Simulation summary

We ran LDA on ordered In₀.₅Ga₀.₅Sb [#31] (remark: doubtful: it includes the strain energy of another functional's geometry) and found that its formation enthalpy is -0.11 eV/atom. When Al10 Au1 Cu1 Ni4 [#5] is calculated with LDA (remark: doubtful: it includes the strain energy of another functional's geometry), the formation enthalpy is -0.31 eV/atom. We ran r2SCAN+D3(BJ)-ATM on Li_Zr in scheelite ZrGeO₄ (substitution level 1/8) and found that its substitution energy is 12.96 eV. We ran PBEsol on S_Te (site 5 of 6) in Cd1 Mg3 Te6 Zn2 [#1] (substitution level 1/24) and found that its substitution energy is -0.88 eV. When ordered CdSe₀.₆Te₀.₄ (010) [#160] (film 6.6 angstroms in thickness) is calculated with HSE06, the VBM depth below vacuum is 5.97 eV. We ran PBEsol on the (10-10) surface of kotulskite (PdTe) [P63/mmc] (10.8 Å film) and found that its calculated bandgap is 0.00 eV. In the lab, bulk PdTe (NiAs type, P63/mmc) shows a band gap of 0 eV (a metal, no gap). When the (110) surface of MgTiIrAl [F-43m] (4.4 Å film) is calculated with HSE06, the VBM depth below vacuum is 4.31 eV. We ran HSEsol on Al3 Cu2 Ni1 Y3 (101̄0) [#189] (film 18.0 angstroms in thickness) (remark: doubtful: it includes the strain energy of another functional's geometry) and found that its specific surface energy is 1.54 J/m2. When Ru_Ta (q = 0) in Al4 Ru5 Ta1 [#123] (periodic cell with 40 atoms) is calculated with SG4, the D(E) averaged from about 0.4 eV below to about 0.4 eV above E_F is 0.682 states/eV per atom. We ran PBEsol on Li_Ni (site 3 of 3) in Fe1 Ni6 [#139] (x_Li = 8.33%) and found that its unit cell dimension a is 2.457 Å, its c lattice constant is 24.35 Å, its average nearest-neighbor distance at the 12-coordinate dopant site is 2.455 Å and its relative variation of the volume per atom is 0.152 %. When Ca1 Ga1 Rh2 Si1 [#129] is calculated with MACE-MPA-0 (machine-learned potential), the volume is 17.5 A^3/atom. We ran vdW-DF-cx on Ca1 La2 Ni2 (110) [#65] (film 12.1 angstroms in thickness) and found that its D(E) averaged from about 0.2 eV below to about 0.2 eV above E_F is 1.086 states/eV per atom. We ran HSE06+D3 on H2 I4 La1 Sc1 [#12] and found that its density is 5.273 g/cm^3, its nearest-neighbor distance averaged over all atoms is 2.602 Å, its unit cell dimension a is 32.21 Å, its unit-cell parameter b is 4.002 Å, its c lattice constant is 6.940 Å and its cell angle beta (conventional cell) is 102.4 deg. When In_Pd in B1 Cu1 Pd3 Sr1 [#191] (substitution level 1/18) is calculated with r2SCAN, the substitution energy is 1.36 eV. When Na2 Pt1 S2 (010) [#71] (film 16.5 angstroms in thickness) is calculated with PET-OMat-S+D3(BJ) (machine-learned potential), the specific surface energy is 0.71 J/m2. When a sheet of TaS5 [P21/m] (1 layer) is calculated with HSE06+D3(BJ), the calculated bandgap is 0.00 eV. We ran HSE06 on Ag1 Al3 Ga2 [#12] (remark: doubtful) and found that its D(E) averaged from about 0.4 eV below to about 0.4 eV above E_F is 0.320 states/eV per atom. When As substituting for Cu in Cu2Al3 [P-3m1] (1 in 12) is calculated with PET-MAD-S 1.6 (machine-learned potential), the substitution energy is 1.53 eV. We ran PBEsol on V_Pt (q = 0) (next to 12 Pt) in Ir1 Pt7 [#225] (periodic cell with 32 atoms) and found that its D(E) averaged from about 0.4 eV below to about 0.4 eV above E_F is 1.455 states/eV per atom. We ran HSE06 on Au_La (q = 0) (site 1 of 3) in Au1 La5 Rh2 [#69] (periodic cell with 32 atoms) and found that its D(E) averaged from about 0.4 eV below to about 0.4 eV above E_F is 0.765 states/eV per atom. When B3 Ru2 [#194] is calculated with r2SCAN+D3(BJ), the D(E) averaged from about 0.4 eV below to about 0.4 eV above E_F is 0.190 states/eV per atom. When Re substituting for Mn in MnPd3Al4 [P4/mmm] (1 in 4) is calculated with PBEsol, the unit cell dimension a is 2.977 Å, the c lattice constant is 12.42 Å, the average nearest-neighbor distance at the 8-coordinate dopant site is 2.591 Å and the relative variation of the volume per atom is 1.329 %. We ran LDA on the (001) surface of Al12Si [Im-3] (7.6 Å film) (remark: doubtful) and found that its D(E) averaged from about 0.2 eV below to about 0.2 eV above E_F is 0.424 states/eV per atom. When Se_I in H4 I1 Na1 O2 [#2] (substitution level 1/6) is calculated with r2SCAN+D3(BJ)-ATM, the substitution energy is 2.45 eV. When As_Bi in Bi2 O1 S2 [#72] (substitution level 1/12) is calculated with BEEF-vdW (remark: doubtful: it includes the strain energy of another functional's geometry), the substitution energy is 0.48 eV. When CaMgTaN3 [P21/m] is calculated with HSE06, the unit cell dimension a is 5.868 Å, the unit-cell parameter b is 3.127 Å, the c lattice constant is 7.790 Å, the density is 6.679 g/cm^3, the nearest-neighbor distance averaged over all atoms is 2.104 Å and the cell angle beta (conventional cell) is 91.81 deg. When P_Te in Pb1 Te2 [#140] (substitution level 1/16) is calculated with HSE06, the D(E) averaged from about 0.4 eV below to about 0.4 eV above E_F is 0.185 states/eV per atom. We ran r2SCAN on Cd_Ga (site 2 of 3) in ordered In₀.₆₂₅Ga₀.₃₇₅P₀.₆₂₅Sb₀.₃₇₅ [#1] (substitution level 1/6) and found that its unit cell dimension a is 4.162 Å, its unit-cell parameter b is 7.415 Å, its c lattice constant is 14.65 Å, its average nearest-neighbor distance at the 4-coordinate dopant site is 2.670 Å and its relative variation of the volume per atom is 0.898 %. We ran PBEsol on a neutral Mg vacancy (8-fold site) in Mg3VRh4 [P4/mmm] (32-atom cell) and found that its D(E) averaged from about 0.4 eV below to about 0.4 eV above E_F is 0.892 states/eV per atom, its spin polarization around the Fermi energy is 8.16 %, its net spin magnetic moment per cell is 1.081 μ_B and its largest local magnetic moment (spin contribution) is 0.265 μ_B. We ran HSE06 on a neutral As-on-In antisite in Sr2InAs2 [Cc] (30-atom cell, from the pure elements) (remark: doubtful: it includes the strain energy of another functional's geometry) and found that its formation energy E_f is 0.13 eV. We ran HSE06 on a neutral Ru-on-Ti antisite in TiRuIrSn [I-4m2] (32-atom cell, from the pure elements) (remark: doubtful: it includes the strain energy of another functional's geometry) and found that its formation energy E_f is 2.68 eV. We ran r2SCAN+rVV10 on Ca substituting for Y (site 2 of 2) in YPtAs [P63/mmc] (25% Ca) and found that its D(E) averaged from about 0.4 eV below to about 0.4 eV above E_F is 0.265 states/eV per atom.